Computed values

With HSE, we obtain for Lu on Hf's site next to Y on Hf's site in monoclinic HfO2 (P21/c) (in its lowest form at each charge) (remark: the pair may not be bound; not checked against measurements) a relaxation volume in charge state -2 with the Fermi level at the valence band maximum of 13.2 Å^3, a V_rel (q = -2, E_F = CBM) of 13.1 Å^3, a dE_f/dε_∥ ((001) biaxial strain, tension positive, charge state -2, E_F = E_VBM) of -284 meV/% and a strain derivative of the defect formation energy under uniaxial tension along [100], charge state -2, Fermi level at the VBM of -149 meV/%.
With r²SCAN, we obtain for Ga on Si's site next to Pt on Si's site in diamond cubic Si (Fd-3m) (in its lowest form at each charge) a relaxation volume in charge state +1 with the Fermi level at the valence band maximum of 1.7 Å^3, a V_rel (q = +1, E_F = CBM) of -1.1 Å^3, a dE_f/dε_∥ ((001) biaxial strain, tension positive, charge state +1, E_F = E_VBM) of -13 meV/%, a strain sensitivity of the defect formation energy under [110] uniaxial tensile stress, signed minimum over orientations (q = +1, Fermi level at VBM) of -12 meV/% and a max. dE_f/dε over orientations (uniaxial stress ∥ [110], tensile ε > 0, q = +1, E_F = E_VBM) of -1 meV/%.